* substitutional carbon (C_O) with additional hydrogen near the a-SiO₂/a-InGaZnO₄ heterointerface, 2.5 Å deep in a-InGaZnO₄, measured from interface 2: DFT (r2SCAN) (remark: one site in one model; one charge is only metastable; the glass itself may hold the carrier; includes a wider rearrangement of the stack; an unsure charge correction; the same calculation in HSE06 missed its lab check) +3/+2 trap level above the valence band edge of amorphous InGaZnO₄ 2.05 eV
* interstitial O near the interface of amorphous Al2O3 on amorphous InGaZnO4, 1.5 Å into the amorphous InGaZnO4 from interface 2, bonded to 1 Al + 1 O at charge 0, bonded to 1 Al + 2 In at charge -2: HISS (remark: one site in one model; a metastable level in HSE06; includes a wider rearrangement of the stack; not converged with the cell's size; the same calculation in HSE06 missed its lab check) -1/-2 trap level above the valence band edge of amorphous InGaZnO₄ 1.63 eV
* V_O with added S near the a-HfO₂/a-InGaZnO₄ interface, 0.0 Å deep in a-HfO₂, measured from interface 1: DFT (r2SCAN) (remark: one site in one model; the glass itself may hold the carrier; includes a wider rearrangement of the stack; the same calculation in HSE06 missed its lab check) +4/+2 trap level above the valence band edge of amorphous InGaZnO₄ 1.44 eV